| Compound | Symmetry | System | Functional | Result |
|---|---|---|---|---|
| ordered ScTe$_{0.5}$Se$_{0.5}$ | R3m, rhombohedral | R3m order with 55% unlike pairs | DFT (r2SCAN) | DOS within ~0.4 eV of E$_{F}$ 0.551 states/eV per atom; relative energy taking the R3m atomic ordering with 40% unlike-species pairs as zero 30.23 meV per atom |
| PtSi | Pmmn, orthorhombic | - | hybrid DFT (HSE06) | DOS within ~0.4 eV of E$_{F}$ 0.186 states/eV per atom |